Simulation summary

r²SCAN on HSE06 geometries run on wurtzite AlN in P63mc, O_N, charge 0, spin 1/2, about Cs symmetry, nucleus: Al with 4 N at 1.89 to 1.92 Å, 2.95 Å from the atom with the most spin (remark: this charge is never the stable one) finished: ²⁷Al quadrupolar coupling constant = -2.44 MHz, Voronoi spin population of the atom = 0.054 electrons
r²SCAN+rVV10 run on amorphous Ta2O5 with 4.7 OH per 100 Å² of surface, inhibitor layer of butylphosphonic acid (bound by BuPO3H2 + OH* → PC4H10O3* + H2O), 1.27 nm² cell (remark: this method missed its lab check on layers' densities and losses; one patch of a glass that a learned potential made; sensitive to the site; the slab has a lower form) finished: ΔE_rxn per added molecule, 0 → 0.8 nm⁻² = -1.52 eV, ΔE_rxn per added molecule, 0.8 → 1.6 nm⁻² = -1.33 eV, ΔE_rxn per added molecule, 1.6 → 2.4 nm⁻² = -1.31 eV, ΔE_rxn per added molecule, 2.4 → 3.1 nm⁻² = -0.94 eV, ΔE_rxn per added molecule, 3.1 → 3.9 nm⁻² = -1.34 eV, ΔE_rxn per added molecule, 3.9 → 4.7 nm⁻² = -0.77 eV
TASK on r²SCAN geometries run on c-Ge (Fd-3m) at a substitutional In doping level of 8.1×10²⁰ cm⁻³ (atomic fraction 1.85%), periodic array of neutral dopants, at the undoped r2SCAN lattice, no spin-orbit coupling, conduction band edge taken at L (remark: not checked against measurements) finished: number of free holes per dopant atom = 1
B2GP-PLYP-D3(BJ)//ωB97X-D3(BJ) run on gas-phase dissociative ionization e⁻ + CF3COMe → CF3C(O)CH2 + H⁺ + 2 e⁻, parent molecule: 1,1,1-trifluoroacetone (remark: this method's mean absolute error is over its lab check's limit) finished: thermodynamic threshold energy at 0 K = 17.62 eV